Si(OEt)4 adsorbed on bare Ti(0001) (coverage 0.84 per nm², intact) was studied in r2SCAN+rVV10 (remark: the slab's magnetism is unchecked; the slab's magnetism is probably much exaggerated; at best metastable, as a reacted form is lower in r2SCAN+rVV10), where its deformation energy of the surface equals 0.53 eV, its deformation energy of the adsorbate equals 2.22 eV, its interaction energy of the deformed adsorbate and surface equals -5.00 eV and its nonlocal dispersion term of the adsorption energy equals -0.81 eV.